First-principles data

DFT (LDA) gives Ta2NbCN2(010) in Amm2, #38 (film thickness 9.2 Å) (remark: doubtful: it includes the strain energy of another functional's geometry) a γ_surf of 3.8 J/m2. DFT-r2SCAN gives a (11-20) slab of tungsten molybdenum carbide WMo2C3 in P-6m2, #187 (film thickness 8.6 Å) a γ_surf of 3.7 J/m2. DFT-PBE predicts that orthorhombic TiNiSi(100) (film thickness 6.2 Å) has a γ_surf of 2.6 J/m2. optB88-vdW gives the (001) surface of AuGa in Pnma (9.7 Å film) (remark: doubtful: it includes the strain energy of another functional's geometry) a γ_surf of 1.0 J/m2. DFT (LDA) gives the (100) surface of Si2CN4 in Aea2 (11.0 Å film) (remark: doubtful: it includes the strain energy of another functional's geometry) a γ_surf of 1.5 J/m2. DFT-PBE predicts that a (110) slab of chromium sulfide CrS2 in I-42d, #122 (film thickness 5.4 Å) has a γ_surf of 0.1 J/m2. DFT-PBEsol predicts that the (110) surface of L10 FePt in P4/mmm (7.6 Å film) has a γ_surf of 2.6 J/m2. r2SCAN+rVV10 gives a (100) slab of magnesium zinc sulfide MgZn4S5 in I-4, #82 (film thickness 4.3 Å) (remark: doubtful: it includes the strain energy of another functional's geometry) a γ_surf of 0.9 J/m2. DFT-PBE gives TiSiGe(110) in F222, #22 (film thickness 8.4 Å) (remark: doubtful: it includes the strain energy of another functional's geometry) a γ_surf of 1.9 J/m2. DFT-PBEsol gives a (101) slab of vanadium antimonide VSb2 in I4/mcm, #140 (film thickness 4.2 Å) a γ_surf of 1.0 J/m2. rSCAN predicts that 3C-GaP(110) (film thickness 17.5 Å) (remark: doubtful: it includes the strain energy of another functional's geometry) has a γ_surf of 0.9 J/m2. Experiment gives the (110) surface of GaP (F-43m) a surface energy of 1.9 J/m² (zinc-blende, (110) face). PET-OMAD-S+D3(BJ) (machine-learned potential) gives a (11-20) slab of lithium arsenide Li3As in P6/mmm, #191 (film thickness 6.8 Å) a γ_surf of 0.8 J/m2. DFT-r2SCAN gives a (11-20) slab of AlCu intermetallic in P-6m2, #187 (film thickness 5.5 Å) (remark: doubtful: the k-mesh, or the interpolation on it, may be too coarse) a γ_surf of 1.3 J/m2. DFT-PBE predicts that the (11-20) surface of PtAuIn4 in R-3m (4.6 Å film) has a γ_surf of 0.6 J/m2. DFT-PBEsol gives a (100) slab of platinum palladium silicide PtPdSi2 in Pmn2_1, #31 (film thickness 7.1 Å) a γ_surf of 1.7 J/m2. DFT-r2SCAN gives Ti2SeS(100) in Imm2, #44 (film thickness 5.0 Å) (remark: doubtful: it includes the strain energy of another functional's geometry) a γ_surf of 1.3 J/m2. PET-MAD-S 1.6 (machine-learned potential) gives the (10-10) surface of hexagonal YPdAl in P-62m (12.4 Å film) a γ_surf of 1.5 J/m2. MACE-MPA-0 (machine-learned potential) gives B2 NiAl(110) in Pm-3m, #221 (film thickness 8.1 Å) a γ_surf of 1.6 J/m2. DFT-PBEsol predicts that the (110) surface of BeFeCoSi in F-43m (7.5 Å film) (remark: doubtful) has a γ_surf of 2.9 J/m2. RPBE predicts that a (010) slab of cobalt nickel germanide CoNiGe2 in Pmn2_1, #31 (film thickness 5.3 Å) (remark: doubtful: it includes the strain energy of another functional's geometry) has a γ_surf of 1.7 J/m2. PBE+D3(BJ) gives a (0001) slab of BaPb3 intermetallic in R-3m, #166 (film thickness 5.7 Å) (remark: doubtful: it includes the strain energy of another functional's geometry) a γ_surf of 0.5 J/m2. DFT (LDA) predicts that B27-TiB(001) (film thickness 6.7 Å) has a γ_surf of 3.6 J/m2. PET-OMAD-S (machine-learned potential) predicts that a (001) slab of hafnium tin oxide HfSnO4 in P2_1/c, #14 (film thickness 5.3 Å) has a γ_surf of 1.4 J/m2. DFT-r2SCAN predicts that a (11-20) slab of In2Bi intermetallic in P-6m2, #187 (film thickness 10.9 Å) (remark: doubtful: it includes the strain energy of another functional's geometry) has a γ_surf of 0.3 J/m2.